First-principles data

Compound, Symmetry, System, Theory, Result
PdSn5, "Fmmm, #69", "Co at the Pd position (Co(Pd)), on 1 of 4 sublattice sites", DFT (r2SCAN), electronic density of states near the Fermi level (within about 0.4 eV) 0.474 states/eV per atom
Hf3Nb2C3N2, -, "film, in (110) orientation,, roughly 9 angstroms thick, using the ordered phase's crystallographic axes", DFT (PBEsol), electronic density of states near the Fermi level (within about 0.2 eV) 0.289 states/eV per atom